Computed values

compound & space group & case & method & result \\
\hline
BaGa(BO3)F2 & P63/m & - & r2SCAN+rVV10 & shear modulus 46 GPa; Young's modulus 117 GPa \\
GeNi₅Si & P4/mmm & - & DFT (r2SCAN) & energy of formation -0.32 eV/atom \\
Rb2AgIn7 & P4mm & (201) surface & DFT (r2SCAN) & surface energy 0.47 J/m2 \\
As₃Sc₄Te & Cmmm & nitrogen interstitial defect (Nᵢ) & DFT (r2SCAN) & binding energy of one added N atom -0.52 eV; volume that one added N atom takes up 14.2 Å³; change of the cell's net moment with one N atom added 0.00 μB \\